* NbAl₂KO₆ in C2/c, #15, (001) surface plane, 5.7 Å film: HSE06 electron affinity χ 1.60 eV
* ZrBa₂GeO₆ in Fm3̄m, #225, neutral Cu interstitial, 40-atom cell, from the pure elements: r²SCAN formation energy E_f 7.14 eV
* Zn₄CdS₅ in Cm, #8: r²SCAN a-axis lattice constant 12.86 angstrom, b lattice parameter 3.863 angstrom, c lattice constant 9.513 angstrom
* scheelite VScO₄, Pt substitutional on vanadium, 1 in 4: PBEsol net spin magnetic moment per cell 1 μB, largest on-site spin moment 0.311 μB